First-principles data

Calculations on a Ru dopant on a Ge site (6-fold site) in Ge3N4 (No. 141) (1 out of 12) with DFT (PBEsol) yield a net spin magnetic moment per cell of 2 μ_B and a maximum local spin moment of 1.138 μ_B. With HSE06 hybrid DFT, we obtain for a (11-20) slab of B2PSb (No. 160) (thickness t = 10.4 Å) a theoretical Eg (direct) of 1.361 eV. With r2SCAN+SOC, we obtain for a Br dopant on a S site in a sheet of tantalum sulfide TaS2 (1 out of 24) a density of states within about 0.4 eV of the Fermi energy of 0.325 states/eV per atom. With DFT (PBEsol), we obtain for the (100) surface of Ag3SiTe4 (I-42m) (9.2 Å film) (remark: doubtful: the cells may differ in a second way, such as a distortion that only some of them made, so their differences needn't come from the stated change) an electron work function of 4.39 eV. With r2SCAN meta-GGA, we obtain for a Zn dopant on a Ga site (site 2 of 2) in indium gallium aluminum antimonide InGaAl2Sb4 (No. 38) (1 out of 4) a substitutional energy of 0.53 eV. With HISS, we obtain for a neutral Al vacancy defect (site 3 of 3) in InAl3P3As (No. 25) (32-site supercell) (remark: doubtful: the moment doesn't fit the electron count, so bands are partly filled on this k-mesh) a theoretical largest Eg near the Fermi energy of 0.917 eV, a theoretical energy separation between the highest filled and lowest empty states of 0.000 eV, a net spin magnetic moment per cell of 2 μ_B and a maximum local spin moment of 0.464 μ_B. Calculations on In substituting for Au in Ba2MgAu6Si (R-3m) (1 in 18) with optPBE-vdW (remark: doubtful: it includes the strain energy of another functional's geometry) yield a substitutional energy of 0.65 eV. With DFT (PBEsol), we obtain for BiSb3V4O16 (No. 3) (remark: doubtful: two programs disagree under PBEsol) a harmonic average of the effective mass of holes over crystal directions of 2.088 m₀. With DFT (PBEsol), we obtain for a (110) slab of intermetallic Hf5Fe4Al (No. 123) (thickness t = 8.8 Å) a density of states within about 0.2 eV of the Fermi energy of 0.809 states/eV per atom, a spin polarisation near the Fermi level of -20.12 % and a maximum local spin moment of 0.636 μ_B. Calculations on a neutral Cu-on-Pt antisite (site 1 of 4) in intermetallic Pt9CuZn2 (No. 123) (48-atom supercell, elemental reference states) with r2SCAN+SOC (remark: doubtful: it includes the strain energy of another functional's geometry) yield a defect formation energy of 0.12 eV. With BEEF-vdW, we obtain for TiPt2S2Se4 (No. 164) (remark: doubtful: it relaxed to a cell whose proportions differ from the given one's by over 8%) a density of states within about 0.4 eV of the Fermi energy of 0.412 states/eV per atom. Calculations on N substituting for C in Ti3AuC (Cmcm) (1 in 6) with DFT (PBEsol) yield a density of states within about 0.4 eV of the Fermi energy of 0.768 states/eV per atom. Calculations on a Sn dopant on a Si site (3-fold site) in ytterbium silicide Yb3Si5 (No. 157) (1 out of 15) with r2SCAN meta-GGA (remark: doubtful) yield an average nearest-neighbor distance at the 3-coordinate dopant site of 3.141 Å and a volume change per atom of 2.648 %. Calculations on Pd12Sn3Bi (P4/mmm) with TM yield a density of states within about 0.4 eV of the Fermi energy of 0.318 states/eV per atom. With SevenNet-l3i5 (machine-learned potential), we obtain for the indium bismuth telluride InBi3Te4 (No. 139) an arithmetic mean of the Voigt and Reuss shear moduli of 10.66 GPa, a VRH Young's modulus of 29.42 GPa, a C11 of 81.09 GPa, a C12 of 24.58 GPa, a C13 of 20.66 GPa and a C33 of 75.16 GPa. With AM05, we obtain for La substituting for Sr in SrAuAg (Pnma) (1 in 8) (remark: doubtful: it includes the strain energy of another functional's geometry) a substitutional energy of 0.06 eV. Calculations on a (110) slab of In6P2As3Sb (No. 10) (thickness t = 3.4 Å) with DFT (PBEsol) yield an E_surf of 0.71 J/m². Calculations on a (10-10) slab of hafnium platinum selenide Hf6PtSe2 (No. 189) (thickness t = 19.2 Å) with HSE06 hybrid DFT yield a theoretical energy gap of 0.00 eV. Calculations on a (110) slab of palladium silver gallium fluoride PdAg2GaF6 (No. 2) (thickness t = 9.7 Å) with DFT (PBEsol) (remark: doubtful: the cells may differ in a second way, such as a distortion that only some of them made, so their differences needn't come from the stated change) yield an electron work function of 6.24 eV. Calculations on the (001) surface of FeAs4 (C2/m) (13.9 Å film) with HSE06 hybrid DFT yield a density of states within about 0.2 eV of the Fermi energy of 0.198 states/eV per atom. Calculations on intermetallic Ta4Nb3 (No. 191) with PET-MAD-S 1.6 (machine-learned potential) yield a volume per atom of 18.4 Å^3/atom. Calculations on a neutral Mg vacancy defect in intermetallic MgLaScIn (No. 216) (32-site supercell) with r2SCAN meta-GGA yield a mean outward displacement of first-shell atoms from the defect site of -0.071 Å and a largest displacement magnitude among host-lattice atoms of 0.101 Å. With r2SCAN meta-GGA, we obtain for a neutral Al vacancy (site 2 of 4) in Ga2Al4AsSb5 (P3m1) (36-atom cell) a mean outward displacement of first-shell atoms from the defect site of -0.254 Å and a largest displacement magnitude among host-lattice atoms of 0.262 Å. Calculations on a (11-20) slab of cesium lanthanum telluride CsLaTe2 (No. 160) (thickness t = 4.7 Å) with HSE06 hybrid DFT yield a theoretical energy gap of 3.05 eV. With HSE06 hybrid DFT, we obtain for KNaTl2Cl8 (I-4) a theoretical energy gap of 3.54 eV. Calculations on the manganese copper germanide MnCu2Ge (No. 63) with r2SCAN meta-GGA yield an average nearest-neighbor distance of 2.580 Å, a unit-cell parameter a of 5.209 Å, a unit cell dimension c of 4.210 Å and a mean Cu–neighbor distance (12 nearest neighbors) of 2.645 Å. Calculations on IrFe4Ru4 (I4/mmm) with HSE06 hybrid DFT yield a density of states within about 0.4 eV of the Fermi energy of 0.553 states/eV per atom, a spin polarisation near the Fermi level of -0.32 % and a maximum local spin moment of 3.293 μ_B. With SevenNet-0 (machine-learned potential), we obtain for the (11-20) surface of Ta2WMoP4 (P-6m2) (8.1 Å film) an E_surf of 1.45 J/m². Calculations on a neutral Al vacancy in MgPt2Al (P4/mmm) (32-atom cell) with r2SCAN+SOC yield a density of states within about 0.4 eV of the Fermi energy of 0.209 states/eV per atom. With r2SCAN meta-GGA, we obtain for the (100) surface of Sr2Ti2AsSbOF2 (I4mm) (8.1 Å film) an E_surf of 1.02 J/m². Calculations on ZrTiPd2Cu2Al2 (No. 115) with DFT (PBEsol) yield a volume per atom of 14.8 Å^3/atom. With HSE03, we obtain for a (010) slab of intermetallic La3Au4Sn2 (No. 12) (thickness t = 4.7 Å) a theoretical energy gap of 0.00 eV.